DFT results

A C atom (bonded to H, N and C, and to Al and Ru of the surface) of intact adsorbed pyridine on clean RuAl(110) surface (at a coverage of 1.00/nm²) was studied in r²SCAN ΔSCF on r²SCAN+rVV10 geometries (remark: not checked against measurements), where its core-level C 1s binding-energy shift (relative to C bonded to H, N and C in gaseous pyridine, after adding the adsorbate-free surface's work function) equals -1.61 eV, its initial-state part of the C 1s shift (relative to C bonded to H, N and C in gaseous pyridine, after adding the adsorbate-free surface's work function) equals 1.85 eV and its final-state (screening) part of the C 1s shift (relative to C bonded to H, N and C in gaseous pyridine, after adding the adsorbate-free surface's work function) equals -3.46 eV. Within RPBE ΔSCF on r²SCAN+rVV10 geometries, a C atom (in C8H13Pt; bonded to 3 H and Pt, and to W of the surface) of reacted Pt(MeCp)Me3 (split into C8H13Pt (on W) and CH3 (on W)) on bare W(110) slab (at a coverage of 0.88/nm²) (remark: not checked against measurements; other products may be lower) is found to have a ΔBE(C 1s) vs. C bonded to 3 H and Pt in MeCpPtMe3(g), after adding the work function Φ of the adsorbate-free surface of -0.63 eV. Within r²SCAN ΔSCF on r²SCAN+rVV10 geometries, a C atom (bonded to 3 H and Ga; one of 3 alike) of intact adsorbed GaMe3 on (111) surface of TiN with a full oxygen overlayer where the next nitrogen layer would lie and hydrogen on every third oxygen atom (at a coverage of 1.08/nm²) (remark: not checked against measurements; an idealized termination; the hole is probably overscreened in this small cell) is found to have an EB(C 1s) + Φ(adsorbate-free surface) − EB(C 1s, C bonded to 3 H and Ga in gas-phase GaMe3) of -2.07 eV and a final-state (screening) part of the C 1s shift (relative to C bonded to 3 H and Ga in gaseous GaMe3, after adding the adsorbate-free surface's work function) of -1.46 eV. A C atom (bonded to 4 F) of intact adsorbed CF4 on clean (-111) face of HfO2 in the monoclinic phase (at a coverage of 0.76/nm²) was studied in r²SCAN ΔSCF on r²SCAN+rVV10 geometries (remark: not checked against measurements; less sure, as electrons probably drifted into a level that the hole pulls down), where its C 1s XPS peak shift in binding energy, referenced to C with 4 bonded F neighbours in CF4 vapour equals -0.40 eV and its C 1s core-level shift minus its initial-state part, relative to C bonded to 4 F in gas-phase CF4 equals -1.37 eV. A C atom (in C6H19HfN4; bonded to 3 H and N; one of 2 alike) of the adsorbed product of the step N-Hf(NEtMe)3* + N2H4 → N-Hf(NEtMe)2(NHNH2)* + HNEtMe (earlier: Hf(NEtMe)4 binds at N-H and loses NEtMe as HNEtMe) on β-Si3N4(0001) surface with 6.0 NH2 and 6.0 NH groups per nm² (at a coverage of 0.67/nm²) was studied in HSE06 ΔSCF on r²SCAN+rVV10 geometries (remark: not checked against measurements; the product may have lower forms), where its C 1s BE shift with respect to C attached to 3 H and one N in gas-phase tetrakis(ethylmethylamino)hafnium equals -1.40 eV. Within HSE06 ΔSCF on r²SCAN+rVV10 geometries, a C atom (in CH3; bonded to 3 H, and to Ge of the surface) of reacted AlMe2Cl (split into CH3AlCl (on Ge) and CH3 (on Ge)) on bare Ge(100), with buckled dimers (p(2×2)) (coverage 0.78 per nm²) (remark: not checked against measurements; other products may be lower) is found to have a C 1s BE shift from the vapor-phase Me2AlCl value for C with bonds to 3 H and Al of -1.53 eV. Within PBEsol ΔSCF on r²SCAN+rVV10 geometries, a C atom (in CH3; bonded to 3 H, and to Ir of the surface; one of 2 alike) of reacted GaMe3 (split into CH3Ga (on Ir) and 2 × CH3 (on Ir)) on (2×2)-O_fcc/Ir(111) at θ_O = 0.25 (at a coverage of 0.98/nm²) (remark: not checked against measurements; other products may be lower) is found to have an EB(C 1s) + Φ(adsorbate-free surface) − EB(C 1s, C bonded to 3 H and Ga in gas-phase GaMe3) of -1.15 eV. A C atom (bonded to 3 H and In; one of 3 alike) of intact adsorbed InMe3 on α-cristobalite SiO2(101) with 2.4 OSiMe3 and 2.4 OH per nm² (coverage 0.61 per nm²) was studied in HSE06 ΔSCF on r²SCAN+rVV10 geometries (remark: not checked against measurements; one of several forms of this termination), where its EB(C 1s) − EB(C 1s, C bonded to 3 H and In in gas-phase InMe3) equals -1.46 eV. A C atom (in C2H5Zn; bonded to 2 H, C and Zn) of the adsorbed product of the step O-H* + ZnEt2 → O-ZnEt* + C2H6 on amorphous InGaZnO4 bearing 6.9 OH groups per square nanometer (at a coverage of 0.86/nm²) was studied in r²SCAN ΔSCF on r²SCAN+rVV10 geometries (remark: not checked against measurements; one small patch, and a learned potential made the glass; the surface is metastable, as it has a lower form; the product may have lower forms), where its core-level C 1s binding-energy shift (relative to C bonded to 2 H, C and Zn in gaseous ZnEt2) equals -0.80 eV, its initial-state part of the C 1s shift (relative to C bonded to 2 H, C and Zn in gaseous ZnEt2) equals 0.13 eV and its final-state (screening) part of the C 1s shift (relative to C bonded to 2 H, C and Zn in gaseous ZnEt2) equals -0.93 eV. Within PBEsol ΔSCF on r²SCAN+rVV10 geometries, a C atom (bonded to H, O and C, and to Ru of the surface) of intact adsorbed benzaldehyde on bare Ru(0001) (coverage 0.99 per nm²) (remark: not checked against measurements) is found to have a core-level C 1s binding-energy shift (relative to C bonded to H, O and C in gaseous benzaldehyde, after adding the adsorbate-free surface's work function) of -2.65 eV. Within PBEsol ΔSCF on r²SCAN+rVV10 geometries, a C atom (bonded to 2 C and O, and to Ta of the surface) of intact adsorbed hexafluoroacetylacetone (enol) on clean c-TaN(100) with a distorted structure (at a coverage of 0.65/nm²) (remark: not checked against measurements; the thin slab distorts; the surface is metastable, as it has a lower form; the slab is probably too thin, so it may be 0.4 eV off) is found to have a core-level C 1s binding-energy shift (relative to C bonded to O and 2 C in gaseous Hhfac, 1.31, 1.36 and 1.52 Å from its heavy neighbours, after adding the adsorbate-free surface's work function) of -4.38 eV. A C atom (bonded to H, 2 C and Mg; C-C 1.40 to 1.45 Å, C-Mg 2.50 Å) of intact adsorbed MgCp2 on bare α-Al2O3(0001) (coverage 0.73 per nm²) was studied in HSE06 ΔSCF on r²SCAN+rVV10 geometries (remark: not checked against measurements; partly dissociated, with a bond stretched by over 18%), where its carbon 1s core-electron binding energy shift (ΔCEBE) relative to the C site bonded to H, 2 C and Mg in a free magnesocene molecule equals -1.17 eV.